* Ni₃Ba in R3̄m, no. 166: r²SCAN density of states within about 0.2 eV of the Fermi energy 0.813 states/eV per atom, average Fermi velocity 3.167 10⁵ m/s
* MgNiP in P4/nmm: HSE density of states within about 0.2 eV of the Fermi energy 0.357 states/eV per atom, isotropic shear modulus μ (Hill approximation) 58.86 GPa, modulus of elasticity (Hill average) 151.1 GPa, elastic stiffness coefficient c11 190.3 GPa, elastic stiffness coefficient c12 64.38 GPa, elastic stiffness coefficient c13 82.58 GPa
* Ag₂Rh₃Sb in P3̄m1, no. 164, under biaxial strain of -2.4% in the (0001) plane: GGA-PBEsol density of states within about 0.2 eV of the Fermi energy 0.833 states/eV per atom, energy relative to the unstrained structure 21.37 meV per atom, average in-plane stress (σ_xx + σ_yy)/2 (tensile > 0) -9.478 GPa
* AlMoB₄ in P6/mmm, no. 191: OFR2 density of states within about 0.2 eV of the Fermi energy 0.384 states/eV per atom
* Nb3N in P-6m2: HSE density of states within about 0.2 eV of the Fermi energy 0.590 states/eV per atom, average Fermi velocity 4.847 10⁵ m/s
* IrTi₂ in I4/mmm, no. 139: WC density of states within about 0.2 eV of the Fermi energy 0.436 states/eV per atom, average Fermi velocity 4.406 10⁵ m/s
* Pt₅ZnP in P4/mmm, no. 123: r²SCAN density of states within about 0.2 eV of the Fermi energy 0.396 states/eV per atom
* Cd₃MgBa₂Ge₄ in C222, no. 21, under biaxial strain of -0.5% in the (001) plane: GGA-PBEsol (remark: doubtful) density of states within about 0.2 eV of the Fermi energy 0.379 states/eV per atom
* Sn₃Ge₄C in P3m1, no. 156, pressurized to 6 GPa: HSE density of states within about 0.2 eV of the Fermi energy 0.083 states/eV per atom
* D022 TaNi3 in I4/mmm: LDA density of states within about 0.2 eV of the Fermi energy 0.357 states/eV per atom, average Fermi velocity 4.557 10⁵ m/s
* AlY₃N in Pm3̄m, no. 221, under biaxial strain of -0.8% in the (111) plane: GGA-PBEsol density of states within about 0.2 eV of the Fermi energy 0.376 states/eV per atom, orientationally averaged unscreened plasma frequency 3.250 eV, bare in-plane plasma frequency ω_p,ab 3.255 eV, c-axis Drude plasma frequency 3.241 eV, ρ × λ (directional average) 22.03 10⁻¹⁶ Ω m², ρλ perpendicular to the c-axis 22.02 10⁻¹⁶ Ω m²
* LuSi in Cmcm: LAK density of states within about 0.2 eV of the Fermi energy 0.396 states/eV per atom, average Fermi velocity 5.645 10⁵ m/s
* TiZrBSe in R3m, no. 160: LDA density of states within about 0.2 eV of the Fermi energy 0.491 states/eV per atom, average Fermi velocity 3.619 10⁵ m/s
* HgAg₂GeS₂Te₂ in Fmm2, no. 42: GGA-PBEsol density of states within about 0.2 eV of the Fermi energy 0.099 states/eV per atom
* NiRhMg₄ in P4/mmm, no. 123: WC (remark: doubtful) density of states within about 0.2 eV of the Fermi energy 0.392 states/eV per atom
* AlGa₂N₂P in P3m1, no. 156, under biaxial strain of -2% in the (112̄0) plane: HSEsol density of states within about 0.2 eV of the Fermi energy 0.032 states/eV per atom